DFT results

## Sr2WO5 (C2/c), under biaxial strain of +2.4% in the (001) plane
hybrid DFT (HSE06) results
distance from W to its farthest first-shell neighbor: 1.918 Å
out-of-plane strain ε⊥ for the (001) orientation: -1.099 %

## W3Rh5 (Amm2), P = 4.5 GPa
DFT (r2SCAN) results
distance from W to its farthest first-shell neighbor: 2.793 Å
volumetric strain: -1.395 %